A bismuth substitutional on germanium ($\mathrm{Bi_{Ge}}$) in Mg$_{3}$CuAl$_{3}$Ge$_{2}$ (P31m) (1 in 6) was studied in HISS, where its density of states within about 0.4 eV of the Fermi level equals 0.220 states/eV per atom.
Within r2SCAN meta-GGA, Hf$_{2}$AgCu (P4mm) is found to have a density of states within about 0.4 eV of the Fermi level of 0.490 states/eV per atom.